Within r2SCAN, MnV₄Se₈(111) [F-43m, No. 216] (terminated by V over 3 Se, from the bulk band edges) is found to have an ionization energy of 4.35 eV.